First-principles data

formula & system & method & remark & result \\
\hline
hexagonal wurtzite Al0.67Sc0.33N(0001) slab between the N-terminated (111) surfaces of two VN electrodes shorted together & single-domain film 8 cation planes thick, atomically sharp contacts, less abundant cation ordered in zigzag chains, rock-salt VN strained to match the film, interface at the tail of the polarization vector & r2SCAN+rVV10 & not checked against measurements; an electrode reconstructed & area density of N···N contacts spanning the film–electrode interface 3.6 per nm²; minimum N–N contact distance across the film/electrode interface 1.44 Å; mean N–N contact length across the film/electrode interface 1.44 Å; number of contacts per unit area between film N and electrode V atoms 3.6 per nm²; shortest distance from a film nitrogen atom to an electrode vanadium atom 1.80 Å; average N(film)–V(electrode) bond length 1.80 Å \\
a shorted capacitor of wurtzite Ga0.67Sc0.33N (0001) between N-ended WN(0001) electrodes & 8 cation planes thick, ordered alloy with zigzag chains of the rarer cation, NiAs-type WN strained to fit the film, abrupt single-domain model, at the interface that the polarization points away from & r2SCAN+rVV10 & not checked against measurements; an electrode reconstructed & area density of N···N contacts spanning the film–electrode interface 7.0 per nm²; minimum N–N contact distance across the film/electrode interface 1.42 Å; mean N–N contact length across the film/electrode interface 1.42 Å; number of contacts per unit area between film Sc and electrode N atoms 3.5 per nm²; minimum Sc(film)–N(electrode) interatomic distance d_min 2.16 Å; mean contact distance d(Sc_film–N_electrode) 2.16 Å \\